Within r2SCAN0, K3NbO8 [I-42m] is found to have a calculated widest gap near the Fermi level of 5.730 eV and a calculated gap between filled and empty levels of 5.730 eV.
The (100) surface of AgCu2Al3 [C2] (4.5 Å film) was studied in GGA-PBEsol, where its surface energy equals 0.80 J/m².
Within revPBE, a neutral interstitial hydrogen atom in VMoN2 [P-3m1, #164] (pure-element reservoirs, 36-atom supercell) (remark: doubtful: it includes the strain energy of another functional's geometry) is found to have a formation energy of 2.26 eV.
diamond cubic Si was studied in r²SCAN, where its shear modulus (Hill average) equals 68.20 GPa, its Young's modulus (Hill average) equals 165.6 GPa, its elastic constant C11 equals 167.0 GPa, its elastic constant C12 equals 61.17 GPa, its elastic constant C44 equals 80.82 GPa and its Poisson's ratio (Hill average) equals 0.214. When it is measured, the shear modulus is 65 GPa (single crystal, approximate), the Young's modulus is 163 GPa (single crystal, listed for {111} crack plane), the C11 is 165.6 GPa (300 K), the C12 is 65.23 GPa (diamond cubic, single crystal), the C44 is 80 GPa (cubic) and the Poisson's ratio is 0.23 (substrate, approximate).
Within SevenNet-0 (machine-learned potential), the (010) Na3Ag2F5 surface [Immm, #71] (thickness t = 7.3 Å) is found to have a surface energy of 0.25 J/m².
Within PW91, the (11-20) w-InN surface (thickness t = 7.2 Å) (remark: doubtful: it includes the strain energy of another functional's geometry) is found to have a surface energy of 1.26 J/m².
Within GGA-PBE, the (100) surface of EuAl4 [I4/mmm] (4.3 Å film) is found to have a work function of 3.88 eV.
The (001) surface of Mn2SiGe [P21] (9.2 Å film) was studied in r²SCAN (remark: doubtful), where its work function equals 4.52 eV.